Computed values

DFT-LDA run on TiReS3Se (space group P3m1, trigonal) finished: near-Fermi-level density of states (DOS, window half-width ≈ 0.2 eV) = 0.643 states/eV per atom
TPSS run on TiNbCo4 (space group F-43m, cubic), +1.2% biaxial strain in the (111) plane finished: near-Fermi-level density of states (DOS, window half-width ≈ 0.2 eV) = 1.403 states/eV per atom, electron spin polarization in an energy window around E_F = -12.24 %, largest on-site spin moment = 0.482 Bohr magnetons
WC run on Pd2InAl3 (space group Fmm2) finished: near-Fermi-level density of states (DOS, window half-width ≈ 0.2 eV) = 0.406 states/eV per atom
DFT (PBEsol) run on Nb3Ti2N5 (space group I4/mmm, tetragonal) finished: near-Fermi-level density of states (DOS, window half-width ≈ 0.2 eV) = 0.431 states/eV per atom
DFT (PBEsol) run on simple cubic Sb, at 1 GPa (remark: doubtful) finished: near-Fermi-level density of states (DOS, window half-width ≈ 0.2 eV) = 0.482 states/eV per atom
rSCAN run on FeCoNi2 (space group R3m), at 6 GPa finished: near-Fermi-level density of states (DOS, window half-width ≈ 0.2 eV) = 0.905 states/eV per atom, electron spin polarization in an energy window around E_F = -70.58 %, largest on-site spin moment = 3.018 Bohr magnetons
DFT (PBE) run on NiCoIn (space group P6_3/mmc, hexagonal), at 12 GPa finished: near-Fermi-level density of states (DOS, window half-width ≈ 0.2 eV) = 1.089 states/eV per atom, electron spin polarization in an energy window around E_F = -33.43 %
DFT-LDA run on TiMoS3Se (space group P3m1), on the lattice of WMoS3Se finished: near-Fermi-level density of states (DOS, window half-width ≈ 0.2 eV) = 0.230 states/eV per atom
r2SCAN meta-GGA run on Ti4NbN5 (space group R-3m, rhombohedral), -0.8% uniaxial strain along [0001] finished: near-Fermi-level density of states (DOS, window half-width ≈ 0.2 eV) = 0.432 states/eV per atom, strain-induced change in total energy = 0.827 meV per atom, uniaxial tensile stress (negative in compression) = -3.081 GPa
RPBE run on Ni2InSb (space group Pmn21), -4.5% uniaxial strain along [001], other dimensions held finished: near-Fermi-level density of states (DOS, window half-width ≈ 0.2 eV) = 0.502 states/eV per atom, strain-induced change in total energy = 13.12 meV per atom, uniaxial tensile stress (negative in compression) = -5.594 GPa
WC run on FeBr2, ultrathin sheet, on the lattice of FeCl2 finished: near-Fermi-level density of states (DOS, window half-width ≈ 0.2 eV) = 0.698 states/eV per atom, electron spin polarization in an energy window around E_F = -99.99 %, largest on-site spin moment = 3.491 Bohr magnetons
MS2 run on HfZrTiN3 (space group P3m1, trigonal), +3% biaxial strain in the (0001) plane (remark: doubtful: the k-mesh, or the interpolation on it, may be too coarse) finished: near-Fermi-level density of states (DOS, window half-width ≈ 0.2 eV) = 0.348 states/eV per atom
SCAN run on Ti4CdAlC2 (space group P-6m2, hexagonal) finished: near-Fermi-level density of states (DOS, window half-width ≈ 0.2 eV) = 0.453 states/eV per atom
vdW-DF-cx run on InGaBi2 (space group P-4m2) (remark: doubtful) finished: near-Fermi-level density of states (DOS, window half-width ≈ 0.2 eV) = 0.255 states/eV per atom
r2SCAN+rVV10 run on Ta2MoCN2 (space group Amm2) finished: near-Fermi-level density of states (DOS, window half-width ≈ 0.2 eV) = 0.158 states/eV per atom
revPBE+D3(BJ) run on Cu2ZnSnO4 (space group P4mm, tetragonal), at 4 GPa finished: near-Fermi-level density of states (DOS, window half-width ≈ 0.2 eV) = 0.270 states/eV per atom